crystal	case	theory	remark	atoms-in-molecules (AIM) charge on Mo in the ground state [e]	Bader charge of Mo with the core hole (hole charge included) [e]
bare Mo(110)	surface Mo atom (bonded to 10 Mo, and to 2 F of the adsorbate; 0.1 Å above the adsorbate-free surface's top heavy atom) beside reacted hexafluorobutadiene (split into C4F4 (on Mo) and 2 × F (on Mo)), coverage 0.89 per nm²	r2SCAN on r2SCAN+rVV10 geometries	other products may be lower	0.37	-0.04